Calculated properties

With HSE03, we obtain for the (001) face of ZrNb2Mo2 (Cmcm) (9.3 Å slab) a density of states within about 0.2 eV of the Fermi level of 1.010 states/eV per atom.

Calculations on a substitutional Rb impurity at the Ba site in double perovskite Ba2MgTeO6 (1 out of 8) with GGA-PBEsol yield a substitution energy of 4.8 eV.

With PET-MAD-S 1.6 (machine-learned potential), we obtain for the (100) face of Ta4In (C2/m) (20.3 Å slab) a surface energy of 3.5 J/m2.

Calculations on the (010) face of InCu3O2 (Cmce) (11.0 Å slab) with GAM yield a calculated smallest direct gap of 0.752 eV.

Calculations on a substitutional Sb impurity at the S site in CsIrS2 (P6_3/mmc) (1 out of 16) with TASK (remark: doubtful: the moment doesn't fit the electron count, so bands are partly filled on this k-mesh) yield a calculated widest gap near the Fermi level of 1.285 eV and a calculated gap between filled and empty levels of 0.000 eV.

Calculations on a substitutional Cl impurity at the O site in Sr2MnGe2OS6 (P-42_1m) (1 out of 4) with rMS-RPBEl (remark: not the ground state; doubtful: it includes the strain energy of another functional's geometry) yield a substitution energy of 3.4 eV.

With MACE-MPA-0 (machine-learned potential), we obtain for Ti6Co7 (R-3m) (remark: without LO-TO splitting) a highest zone-center phonon frequency of 323 cm-1.

With GGA-PBEsol, we obtain for a substitutional As impurity at the P site (10-fold site) in Cs3RbCu2P2 (Pm) (1 out of 8) a substitution energy of 0.0 eV.

Calculations on melilite-type Sr2ZnGe2OS6 with HSE yield a lattice constant a of 9.470 Å, a lattice constant c of 6.220 Å, a density of 3.538 g/cm³, a mean distance to the nearest neighbour of 2.229 Å and a mean distance from Zn to its 4 nearest neighbours of 2.336 Å. In experiments on it, a = 9.432 Å (tetragonal) and the density is 3.61 g/cm³ (tetragonal, experimental density).

Calculations on a neutral W-on-Mn antisite (site 4 of 4) in W3MoMn8 (P3m1) (36-atom cell) with HSE12 yield a density of states within about 0.4 eV of the Fermi level of 0.693 states/eV per atom.

Calculations on Co2AgSn4 (R-3m) with r2SCAN+rVV10 yield a density of states within about 0.2 eV of the Fermi level of 0.508 states/eV per atom.

With BLYP, we obtain for a neutral Be interstitial in BeZnSe2 (P-4m2) (32-atom cell, from the pure elements) (remark: doubtful: it includes the strain energy of another functional's geometry) a formation energy of 3.5 eV.